DFT results

| Formula | System | Method | Remark | Result |
|---|---|---|---|---|
| S substituting for Si at the coincidence interface of Si-terminated NiSi2(111) with N-terminated TiN(111) | one solute atom per 0.88 nm², matched at 7:12 surface cells, rotated by 10.9°, TiN strained by -2.8% and -2.8% | GGA-PBEsol | not checked against measurements; an idealized interface, with no sites tried inside the TiN | segregation energy from a substitutional site in bulk NiSi2 (negative if bound) (most stable site) -1.10 eV |
| Cl substituted on the Ni sublattice at the Si-terminated NiSi2(111) ‖ Ta-terminated WC-type TaN(0001) coincidence interface | solute on the most compressed Ni site, one per 0.88 nm², 7:12 cell match, 10.9° rotation, TaN strain -1% and -1% | r²SCAN | not checked against measurements; an idealized interface, with no sites tried inside the TaN | segregation energy from a substitutional site in bulk NiSi2 (negative if bound) -1.03 eV |